First-principles data

When O4 Y2 Zn1 (space group C2/m) is calculated with DFT-HSE06, the computed largest gap near EF is 4.660 eV and the computed HOMO-LUMO gap is 4.660 eV.